Simulation summary

AcBbA BcCaB → AcBbA CaAbC sliding pathway of bilayer α-In₂Se₃ with its four-coordinate sides face to face, under +2% biaxial strain, stacking listed bottom to top, anions in uppercase by r²SCAN+rVV10 (remark: not checked against measurements) → magnitude of the electrostatic potential step across a lone α-In2Se3 layer on this lattice 1.325 V, C11 component of the monolayer's 2D stiffness tensor 66.6 N/m, C12 component of the monolayer's 2D stiffness tensor 24.5 N/m